Calculated properties

compound  system  method  result
product complex of the gas-phase reaction Si(CH3)2(N(CH3)2)2 + HOSiH2OSiH2OH → Si(CH3)2(N(CH3)2)(OSiH2OSiH2OH) + HN(CH3)2  singlet; path: proton relay through the neighboring OH; second reactant: a molecular model of a pair of neighbouring silanols; surface modeled: silica  ωB97X-D3(BJ)  Si–N distance (bond broken in the reaction) 4.93 Å; Si–N Mayer BO (bond cleaved in the reaction) 0.00; H-O distance (shorter bond that the reaction breaks) 3.31 Å; H-O Mayer bond order (shorter bond that the reaction breaks) 0.00; H-O distance (longer bond that the reaction breaks) 3.60 Å; H-O Mayer bond order (longer bond that the reaction breaks) 0.00
second intermediate in the aqueous cleavage of the Si-N bond of Si(NH2)3-N(CH3)SiH3 (a cluster model of SiCN) by F⁻  3 further explicit waters, etchant at 1 mol/L, associative path; at this point: adduct  B3LYP-D4/C-PCM  Si–N distance to the leaving group 2.079 Å; d(Si–F) of the new bond 1.732 Å; bond angle between the newly attached and departing groups 177 degrees
first transition state in the aqueous cleavage of the Si-N bond of Si(NH2)(OH)2-N(SiH3)2 (a cluster model of silicon nitride) by HF with H3O⁺  3 further explicit waters, etchant at 1 mol/L, its parts already together, associative path; at this point: Si-F forms and H transfer  B3LYP-D4/C-PCM  Si–N distance to the leaving group 1.709 Å; magnitude of the imaginary wavenumber 130 cm⁻¹; Si···F distance for the bond being formed 2.385 Å; entering group–reaction centre–leaving group angle 87 degrees
the second intermediate in the aqueous cleavage of the Si-N bond of Si(NHSiH3)(OSiH3)(OH)-NHSiH3 (a cluster model of silicon oxynitride) by HF  3 further explicit waters, etchant at 1 mol/L, associative path; at this point: adduct  B3LYP-D4/C-PCM  Si–N distance to the leaving group 2.019 Å; d(Si–F) of the new bond 1.716 Å; bond angle between the newly attached and departing groups 178 degrees
first intermediate in the aqueous cleavage of the Si-N bond of Si(NH2)3-NH2 (a cluster model of silicon nitride) by HO2⁻ (keeping its O-O bond)  3 further explicit waters, etchant at 1 mol/L, associative path; at this point: adduct  B3LYP-D4/C-PCM  Si–N distance to the leaving group 1.776 Å; d(Si–O) of the new bond 1.896 Å; bond angle between the newly attached and departing groups 87 degrees
first intermediate in the aqueous cleavage of the Si-N bond of Si(NH2)(OH)2-NH2 (a cluster model of silicon nitride) by water  3 further explicit waters, in pure water, associative path; at this point: adduct  B3LYP-D4/C-PCM  Si–N distance to the leaving group 1.984 Å
the gas-phase ligand exchange Si(CH3)3(N(CH3)2) + Al(CH3)3 → Si(CH3)4 + Al(N(CH3)2)(CH3)2  -  ωB97X-D3(BJ)  reacting Si-N bond length in reactant 1 1.74 Å; Mayer bond order of the reacting Si-N bond in the first reactant 1.07; Hirshfeld atomic charge on silicon in reactant 1 0.41 e; length of the reacting Al–C bond in the second reactant 1.96 Å; Mayer bond order of the reacting Al-C bond in the second reactant 1.05; Hirshfeld partial charge on the Al atom of the second reactant 0.59 e
second intermediate in the aqueous cleavage of the Si-N bond of SiF3-NHSiH3 (a cluster model of silicon nitride) by water  3 further explicit waters, in pure water, associative path; at this point: adduct  B3LYP-D4/C-PCM  Si–N distance to the leaving group 1.737 Å; d(Si–O) of the new bond 1.693 Å; bond angle between the newly attached and departing groups 123 degrees
the first intermediate in the aqueous cleavage of the Si-N bond of SiH2(NH2)-NHSiH3 (a cluster model of hydrogen-rich nitride or polysilazane) by acid hydrolysis with H3O⁺  3 further explicit waters, etchant at 1 mol/L, associative path; at this point: adduct  B3LYP-D4/C-PCM  Si–N distance to the leaving group 1.744 Å; d(Si–O) of the new bond 1.907 Å; bond angle between the newly attached and departing groups 89 degrees
the second transition state in the aqueous cleavage of the Si-N bond of Si(NH2)3-N(SiH3)2 (a cluster model of silicon nitride) by H2SO4  3 further explicit waters, etchant at 1 mol/L, its parts already together, associative path; at this point: H transfer  B3LYP-D4/C-PCM  Si–N distance to the leaving group 1.740 Å; magnitude of the imaginary wavenumber 723 cm⁻¹
eighth transition state in the aqueous cleavage of the Si-N bond of Si(OSiH3)(NH2)2-NHSiH3 (a cluster model of silicon oxynitride) by water (helped by H3PO4)  3 further explicit waters, etchant at 1 mol/L, associative path; at this point: Si-N breaks  B3LYP-D4/C-PCM  Si–N distance to the leaving group 2.491 Å; magnitude of the imaginary wavenumber 168 cm⁻¹
TS1 for Si–N bond cleavage in Si(NHSiH<sub>3</sub>)(NH<sub>2</sub>)<sub>2</sub>–NHSiH<sub>3</sub> (silicon nitride cluster model) by OH⁻ in water  3 further explicit waters, etchant at 1 mol/L, associative path; at this point: Si-O forms  B3LYP-D4/C-PCM  Si–N distance to the leaving group 1.731 Å; magnitude of the imaginary wavenumber 138 cm⁻¹; Si···O distance for the bond being formed 2.527 Å; entering group–reaction centre–leaving group angle 77 degrees